With RPBE, we obtain for Mg substituting for Si at the (131) twin boundary in C54 TiSi2 (one solute atom per 0.73 nm², with a the shortest axis and c the longest) (remark: not checked against measurements) a segregation energy from a substitutional site in bulk TiSi2 (negative if bound) (most stable site) of -0.65 eV.

With r2SCAN ΔSCF on r2SCAN+rVV10 geometries, we obtain for a Cl atom (in ClMoO2; bonded to Mo) of reacted MoO2Cl2 (split into ClMoO2 (on Si) and Cl (on Si)) on Si(111)-2×2 with adatoms plus rest atoms, clean (areal coverage of 0.65 per square nanometer) (remark: not checked against measurements; the real surface's full reconstruction is left out; other products may be lower) a core-level Cl 2p3/2 binding-energy shift (relative to Cl bonded to Mo in gaseous MoO2Cl2) of -3.09 eV, an initial-state part of the Cl 2p3/2 shift (relative to Cl bonded to Mo in gaseous MoO2Cl2) of -1.01 eV and a final-state (screening) part of the Cl 2p3/2 shift (relative to Cl bonded to Mo in gaseous MoO2Cl2) of -2.08 eV.

With rev-vdW-DF2, we obtain for the reaction Al(CH3CH(CH2)CH3)2(N(CH3)2)* → Al(CH3CH(CH2)CH3)2* + N(CH3)2* on Al-terminated D023-ZrAl3(110) a Al-N distance in the transition state (breaking bond) of 2.97 Å, a magnitude of the transition state's imaginary frequency (rigid slab) of 130 cm-1, a net Bader charge on the adsorbate in the transition state of -1.32 e and a zero-point correction to the forward barrier of -0.05 eV.

Calculations on Fe (space group Im-3m) (in shear on (110) along [001], other stresses relaxed) with DFT-PBEsol (remark: functionals differ widely for this metal) yield a true shear stress (at 1.4% shear strain) of 1.86 GPa, a true shear stress (at 3.5% shear strain) of 4.54 GPa, a true shear stress (at 7% shear strain) of 8.54 GPa, a true shear stress (at 10.5% shear strain) of 11.3 GPa, a true shear stress (at 14% shear strain) of 13.8 GPa and a true shear stress (at 17.5% shear strain) of 16.4 GPa.

Calculations on niobium metal (space group Im-3m) (fully relaxed (112)[11-1] shear deformation) with DFT-r2SCAN (remark: the structure may change to another form before the highest stress; past the first instability in r2SCAN) yield a strain normal to the plane (at 31.5% shear strain) of 6.7 %, a strain normal to the plane (at 35% shear strain) of 7.2 %, a strain normal to the plane (at 38.5% shear strain) of 7.6 %, a strain normal to the plane (at 42% shear strain) of 7.9 %, a strain normal to the plane (at 43.8% shear strain) of 8.0 % and a strain normal to the plane (at 45.5% shear strain) of 2.5 %.

With r2SCAN with half a core hole, we obtain for an O atom (neighbours In at 2.08 Å (which has 5 O), In at 2.12 Å (3 O), In at 2.15 Å (6 O); 2.79 Å from the defect) at an O vacancy (charge 0; the missing O was bonded to 3 In; nearest metals In at 1.8 Å, In at 2.0 Å, In at 2.6 Å, In at 3.5 Å and In at 3.8 Å) in amorphous In2O3 (1 eV broadening, energy scale calibrated to ZnO's measured peak) (remark: such values missed their lab check; a learned potential made the glass; the structure isn't a minimum in HSE06) an onset of the O K-edge absorption (where the cross-section reaches 0.25 Mb) of 530.61 eV, a centroid of the O K-edge absorption (over 528 to 548 eV) of 538.01 eV, a peak energy of the O K-edge absorption (1st of 2 peaks) of 533.8 eV and a peak energy of the O K-edge absorption (2nd of 2 peaks) of 538.0 eV.

With DFT-r2SCAN, we obtain for antimony diffusion via vacancies in titanium mononitride (space group Fm-3m) (Ti-site substitutional–vacancy pair, vacancy also on the Ti site) a Bader charge of Sb (at the transition state) of 2.26 e, a magnetic moment of Sb (at the transition state) of 0 μB, a relaxation volume (at the transition state) of 11.3 Å³ and a shortest Sb-N distance (at the transition state) of 2.06 Å.

Calculations on the aqueous cleavage of the Sn-O bond of Sn(OH)3-OSn(OH)2CH3 (a cluster model of a tin-oxo resist) by OH⁻ (3 further explicit waters, etchant at 1 mol/L, hydrolysis) with r2SCAN-D4/SMD//B3LYP-D4 (remark: this method missed its lab check; the change with temperature is unreliable; the metal has fewer neighbors than in many solids, so may react far more easily than its film; the metal may hold too few waters; ωB97M-V's barriers on metals are below measured ones; forms with a further bridge, which can be much lower, were left out) yield a log10 of the Eyring rate per bond in s⁻¹ (80 °C, 1 mol/L of etchant) of 7.5.

Calculations on a defect pair of a substitutional tantalum impurity at the hafnium site and hydrogen in an interstitial position (Ta_{Hf}–H_{i}) in m-hafnia (total spin moment of 1 μB in the -1 charge state and 2 μB in the -2 charge state, with a metastable structure in the -1 charge state) with HISS (remark: the pair isn't bound at some charges; such values missed their lab check) yield a vertical photoionization energy (electron release from charge -2) of 1.58 eV.

With DFT-PBEsol, we obtain for beryllium and zirconium co-doped GaN, rocksalt phase, at 4.17% and 4.17% of the cation sites, respectively (zero pressure, one Ga44Be2Zr2N48 SQS) (remark: not checked against measurements) a lattice constant a of 4.241 Å.

Calculations on Si-H oxidation in Si(OSiH3)2(SiH3)-H by aqueous H2SO5 (Si native oxide cluster model) (3 additional explicit water molecules, 1 M preassociated etchant, stepwise oxidation) with LC-ωPBE-D3(BJ)/SMD//B3LYP-D4 (remark: this method missed its lab check) yield a Gibbs energy barrier at 25 °C (largest rise from the reactants or any minimum reached first) of 129.1 kJ/mol and a log10 of the Eyring rate per bond in s⁻¹ (25 °C, 1 mol/L of preassociated etchant) of -9.8.

Calculations on Pt on Ge's site in diamond-cubic Ge (space group Fd-3m) (at the measured lattice, charge +1, spin 1/2, about C3v symmetry, nucleus: Ge with 4 Ge at 2.45 Å, 7.97 Å from the atom with the most spin, mean of 3 alike) with DFT-HSE06 (remark: sensitive to the k-mesh) yield a net spin on the atom (in its Voronoi cell) of 0.012 electrons, a net s spin on the atom (in its PAW sphere) of 0.002 electrons and a net p spin on the atom (in its PAW sphere) of 0.005 electrons.

With TASK, we obtain for missing O atom with Cl added, near the boundary of amorphous HfO2 on amorphous InGaZnO4 (d_int = 5.7 Å (in a-HfO2, from interface #1)) (remark: one site in one model; shallow levels aren't counted; the passivant doesn't stay bonded at the defect; includes a wider rearrangement of the stack; its depth differs with its charge) a stable charge with the Fermi level at the VBM of amorphous InGaZnO4 of 3 e and a stable charge with the Fermi level at the CBM of amorphous InGaZnO4 of 1 e.

With r2SCAN with semicore states, we obtain for an O atom (bonded to 3 Ga at 1.83 to 2.00 Å) (the higher in coupling of 2 such) in Ga2O3 in the amorphous state (pristine structure from quench run 7) (remark: such values missed their lab check; a learned potential made the glass) a quadrupole coupling C_Q of ¹⁷O of 5.03 MHz.

With rev-vdW-DF2, we obtain for the reaction ZrCpCl3* → Zr(cyclo[CCHCHCHCH])Cl3* + H* on Si-terminated ZrSi2(021) (axes c < a < b) (remark: this method missed its lab check; the barrier may be too low, as DFT didn't follow the whole path) an activation barrier from the adsorbed reactant of 1.22 eV and an energy of the transition state relative to the gas-phase reactant of -0.33 eV.

Calculations on the gas-phase ligand exchange between Mo(N(CH3)2)4 and Si2H6 yielding MoH(N(CH3)2)3 and CH3N(CH3)SiH2SiH3 with transition-state theory with Eckart tunneling on ωB97M-V//ωB97X-D3(BJ) (remark: not checked against measurements; needs a change of spin, so may be far slower) yield a log10 of the reaction probability per collision (100 °C, singlet path, high-pressure limit) of -9.2, a log10 of the reaction probability per collision (200 °C, singlet path, high-pressure limit) of -8.5, a log10 of the reaction probability per collision (300 °C, singlet path, high-pressure limit) of -8.1 and a log10 of the reaction probability per collision (400 °C, singlet path, high-pressure limit) of -7.7.